L11 PtCu, neutral Cu vacancy, supercell size: 32 atoms; PBEsol; DOS within ~0.4 eV of EF: 0.566 states/eV per atom